First-principles data

The recoil ejection of Ge from the surface of clean Ge(100)-p(2×2) with buckled dimers (kick along the outward normal to the Ge atom, which has 3 Ge-Ge bonds to the surface and is outermost, 1.28 nm² cell at 0 K) was studied in r2SCAN molecular dynamics (remark: this method missed its lab check on differences between elements' cohesive energies), where its recoil energy at the ejection threshold equals 6.54 eV and its recoil threshold energy normalised by the frozen-atom removal energy equals 1.27.

Within ωB97X-D3(BJ), the gas-phase abstraction SiH2I2 + H → SiHI2 + H2 is found to have an entropy of activation at 298 K with respect to the free reactants (doublet channel, 1 bar standard state) of -80.1 J/(mol K) and a zero-point energy of the doublet transition state relative to the separated reactants of -2.9 kJ/mol.

the Si vacancy on Zr-terminated CuAl2-type Zr2Si(110) (ideal cut, lowest-energy termination) was studied in RPBE (remark: the same calculation in r2SCAN missed its lab check on pure metals' adatoms; its lowest form is Zr vacancy plus Zr on Si's site; this ideal face wouldn't be stable in equilibrium), where its migration energy barrier in the [001] direction equals 0.66 eV, its diffusion activation energy Q = E_f + Em along [001], stoichiometric crystal at 300 °C equals 2.07 eV, its hopping barrier along [001] measured from the deepest metastable state on the hop path equals 0.62 eV, its activation energy for migration across [001] equals 1.24 eV, its diffusion activation energy Q = E_f + Em across [001], stoichiometric crystal at 300 °C equals 2.64 eV and its TS energy across [001] relative to the unreconstructed defect equals 1.19 eV.

Within LC-ωPBE-D3(BJ)/SMD//B3LYP-D4 with no outer waters, the aqueous conversion of [Ag(C3H4N2)(H2O)3]⁺ (roughly tetrahedral, singlet, ligand bound by 1 ring N, protonated at ring N) to [Ag(C3H4N2)(H2O)2]⁺ (T-shaped, singlet, ligand bound by 1 ring N, protonated at ring N) (balanced by liquid water; ligand, in any protonation state: pyrazole) (remark: not checked against measurements) is found to have a ΔG°(25 °C) of -11.0 kJ/mol.

Within r²SCAN, an O atom (bonded to 1 In and 3 Zn; 2.48 Å from the defect) at an O vacancy (charge +2; the missing O was bonded to 2 In and 1 Zn; nearest metals Zn at 2.0 Å, In at 2.5 Å, In at 2.6 Å, Zn at 2.8 Å and Zn at 3.0 Å) in amorphous InGaZnO4 generated with a cooling rate of 270 K/ps (remark: such values missed their lab check; a learned potential made the glass; includes a lasting rearrangement of the glass; the sign means little, as η is near 1) is found to have a ¹⁷O quadrupolar coupling constant C_Q of -2.71 MHz and a quadrupole asymmetry parameter η of 0.93.

Mg on Si's site in 4H-SiC (space group P63mc) (in its lowest form at each charge) was studied in r²SCAN (remark: not checked against measurements), where its lowest of the three principal elastic dipole components, charge -1, Fermi level pinned to the VBM (positive = lattice dilation) equals 5.8 eV, its intermediate principal value of the elastic dipole tensor (positive = expansive) for charge state -1, Fermi level at the VBM equals 11.9 eV and its most positive principal value of the elastic dipole tensor for charge state -1, Fermi level pinned at the VBM (positive for an expansive defect) equals 14.5 eV.

Within PBEsol, wurtzite AlN doped with O (6.25% of anion sites), charge-compensated by cation vacancies (2.08% of cation sites) (film orientation: (0001), biaxial strain: +1%, cell: Al47N45O3) (remark: not checked against measurements) is found to have an a of 3.145 angstrom and a unit-cell edge c of 4.940 angstrom.

Within PBEsol on HSE06 geometries, Cu on Si's site in diamond cubic Si (space group Fd-3m) (charge -2, spin 1/2, about Cs symmetry, nucleus: Cu with 4 Si at 2.27 to 2.31 Å, part of the defect, 2.31 Å from the atom with the most spin) (remark: transition-metal guests' couplings missed their lab check; the orbital term is left out, and may be large) is found to have a ⁶³Cu anisotropic HFCC T with A∥ = A_iso + 2T of 48.6 MHz.

Within r²SCAN, an O atom (bonded to 3 Ga; 2.56 Å from the defect) at an O vacancy holding two H (charge +2; as one H on metal and a hydroxyl; the missing O was bonded to 3 Ga; nearest metals Ga at 1.8 Å, Ga at 1.9 Å, Ga at 2.2 Å, Ga at 2.8 Å and Ga at 2.9 Å) in amorphous Ga2O3 (remark: not checked against measurements; a learned potential made the glass; without the cell's charged background, about 0.2 eV higher per unit of positive charge; with the core hole its sign may differ) is found to have an initial-state O 1s core-level binding energy shift relative to the O average in the defect-free film of 0.03 eV and an initial-state oxygen 1s core-electron binding energy minus that of the same atom without the defect of 0.55 eV.

Within detailed balance with unit sticking on rev-vdW-DF2, surface-bound CH3NH2 on aluminum-terminated RuAl(100) (remark: this method missed its lab check on binding energies; the program warned about an electronic state) is found to have a log10 of the desorption rate constant in s⁻¹ at 200 °C of 5.6, a log10 of the desorption rate constant in s⁻¹ at 300 °C of 7.5 and a log10 of the desorption rate constant in s⁻¹ at 400 °C of 8.7.

The reaction C6H12BO3* + H* → C6H13BO3 at a full inhibitor layer of pinacolborane (bound by HBpin + H* → BC6H12O2* + H2; 3.3 per nm²) on amorphous HfO2 with 6.7 OH/nm² (lateral cell area: 1.19 nm²) was studied in transition-state theory on r2SCAN+rVV10 (remark: this method missed its lab check on layers' densities and losses; one patch of a glass that a learned potential made; the loss may only thin the layer), where its log10 of the site-normalised net rate (s⁻¹) at 150 °C, parallel reactions not considered equals -7.2, its log10 of the site-normalised net rate (s⁻¹) at 250 °C, parallel reactions not considered equals -2.3, its log10 of the site-normalised net rate (s⁻¹) at 350 °C, parallel reactions not considered equals 0.9 and its log10 of the site-normalised net rate (s⁻¹) at 450 °C, parallel reactions not considered equals 3.3.

F-precovered Ru(0001) (11.8 F per nm²) with adsorbed C2 (simulation cell of 1.02 nm² in the surface plane) was studied in rev-vdW-DF2 (remark: the layer rearranges into a higher form than its reference, and a lower one may exist), where its d_min(C–Ru), adsorbate C to surface Ru equals 2.00 angstrom and its C–C bond distance in the adsorbate equals 1.35 angstrom.

Mo(OH)Cl3* → MoOCl3* + H* on Mo(110) was studied in optB88-vdW//rev-vdW-DF2 (remark: this method puts whole depositions too far uphill), where its reaction energy with each species adsorbed separately equals -0.78 eV.

polar orthorhombic (Pca21) HfO2 with Sc on 6.25% of the cation sites, compensating vacancies on 1.56% of the O sites and uncompensated vacancies on 1.56% of the O sites (stress-free, one quasi-random Hf30Sc2O62 cell, single domain, axis 1 the long one and 3 along the polarization as counted from fluorite) was studied in PBEsol (remark: not checked against measurements), where its elastic stiffness constant C44 equals 83 GPa, its elastic stiffness constant C55 equals 85 GPa and its elastic stiffness constant C66 equals 119 GPa.

Within DD-r2SCAN, Cr on Si's site in beta-Si3N4 (space group P63/m) (in its lowest form at each charge) (remark: not checked against measurements) is found to have an E(-/2-) - E_VBM of 4.77 eV, a d(ET − EV)/dp, -1/-2 level of 25 meV/GPa and a pressure coefficient of EC − ε(-1/-2) of -11 meV/GPa.

RP Sr3Ti2O7 ((001) film clamped to the lattice of LaNiO3, space group Ccce, the ideal Ruddlesden-Popper cell's axes a ≤ b) was studied in PBEsol on r2SCAN+rVV10 geometries (remark: not checked against measurements), where its a-axis Born effective charge averaged over the O atoms equals -3.13 e, its average Born dynamical charge of O along b equals -3.13 e and its ⟨Z*cc⟩ of O equals -2.74 e.